First-principles data

* Ag diffusion along the Σ11 (113)[1-10] symmetric tilt grain boundary in fcc Cu: RPBE (remark: the same calculation in r2SCAN missed its lab check) segregation energy from its most stable site in bulk Cu (negative if bound) -0.21 eV